{"formula": "Ca₂Au₂Cu intermetallic", "sg": "Immm, no. 71", "case": "(100) facet, 8.4 Å thick", "xc": "HSE06", "calculated bandgap energy [eV]": 0.00}
{"formula": "Ti₄Ru₂Ir intermetallic", "sg": "P1̄, no. 2", "xc": "PBEsol", "calculated bandgap energy [eV]": 0.00}
{"formula": "RhCu4Zn5", "sg": "P4/mmm", "case": "(110) surface, 8.3 Å film", "xc": "HSE06", "calculated bandgap energy [eV]": 0.00}
{"formula": "Y₃Ge₂Si₂", "sg": "C2/m, no. 12", "case": "(001) facet, 20.0 Å thick", "xc": "HSEsol", "calculated bandgap energy [eV]": 0.00}
{"formula": "Zr2Zn3", "sg": "P4/mbm", "case": "(100) surface, 12.9 Å film", "xc": "HSE06", "calculated bandgap energy [eV]": 0.00}
{"formula": "BeHg2Te3", "sg": "Cmc21", "case": "(100) surface, 13.1 Å film", "xc": "HISS", "calculated bandgap energy [eV]": 2.10}
{"formula": "Fe₄Co₃ intermetallic", "sg": "I4/mmm, no. 139", "case": "(100) facet, 4.2 Å thick", "xc": "PBEsol+DMFT", "calculated bandgap energy [eV]": 0.00}
{"formula": "Cs₂Ga₃ intermetallic", "sg": "I4/mmm, no. 139", "case": "(101) facet, 11.6 Å thick", "xc": "r2SCAN", "calculated bandgap energy [eV]": 0.00}
{"formula": "Rh₈Cu intermetallic", "sg": "I4/mmm, no. 139", "xc": "BLYP", "calculated bandgap energy [eV]": 0.00}
{"formula": "KSnFBr₂", "sg": "P2₁/m, no. 11", "case": "two-dimensional crystal, 1L", "xc": "HSE06+D3", "calculated bandgap energy [eV]": 4.00}
{"formula": "ZrPdGe (zirconium palladium germanide)", "sg": "Cmc2₁, no. 36", "xc": "HSE06", "calculated bandgap energy [eV]": 0.00}
{"formula": "Ta2Nb2Mn", "sg": "I4/mmm", "case": "(110) surface, 8.9 Å film", "xc": "HSE06", "calculated bandgap energy [eV]": 0.00}
{"formula": "TiNb₇ intermetallic", "sg": "I4/mmm, no. 139", "xc": "HSE06", "calculated bandgap energy [eV]": 0.00, "lab value": "Nb0.875Ti0.125 (alloy, Im-3m): band gap 0 eV (a metal, no gap)"}
{"formula": "V₄Ni₂Pd intermetallic", "sg": "Cmmm, no. 65", "xc": "r2SCAN+rVV10", "calculated bandgap energy [eV]": 0.00}
{"formula": "Sc₆Zr₂O (scandium zirconium oxide)", "sg": "C2/m, no. 12", "xc": "PBEsol", "calculated bandgap energy [eV]": 0.00}
{"formula": "hexagonal Li₃Sb", "xc": "PBEsol", "calculated bandgap energy [eV]": 0.39, "lab value": "band gap 1.0 eV (hexagonal, n-type)"}